| Formula | Symmetry | System | Method | Workfunction [eV] |
|---|---|---|---|---|
| Ru2Ir3Co2 | C2/m | (100) surface, 4.3 Å film | r²SCAN+rVV10 | 4.74 |
| BaPt2In | R-3m | (11-20) slab, slab thickness = 4.6 Å | AM05 | 3.37 |
| ScHfZnIn | P4mm | (110) slab, slab thickness = 8.9 Å | optB88-vdW | 3.41 |
| Sr2PtZn | Amm2 | (010) slab, slab thickness = 8.9 Å | DFT-r2SCAN | 2.94 |